First-principles data

HfZrO4 (Pc), S on O's site, polar orthorhombic phase, Hf and Zr in alternate (001) planes, charge +2, at a 3-fold site of O, C1 symmetry / r2SCAN / bond length r(S–O) in the defect centre: 1.696 angstrom / net μ$_{spin}$: 0 μB
Si(111) slab with every first-layer Si singly terminated by H, S atom (in ClOS; bonded to O and Cl) of reacted SOCl2 (split into ClOS (on Si) and Cl (on Si)), coverage 0.87 per nm² / r2SCAN+rVV10 (remark: other products may be lower) / length of the S–O bond: 1.65 angstrom / length of the S–Cl bond: 2.02 angstrom / z coordinate relative to the highest non-hydrogen atom of the slab without adsorbate: 3.2 angstrom
beta-gallium(III) oxide (C2/m), sulfur incorporated on the oxygen sublattice, charge +2, at a 3-fold site of O, C1 symmetry / HSE06 at r2SCAN's lattice / bond length r(S–O) in the defect centre: 1.673 angstrom